[r²SCAN] Hf4BiSbAs2 (P-6m2): real part of the relative permittivity at 633 nm = 5.6, Im(ε) at 633 nm = 16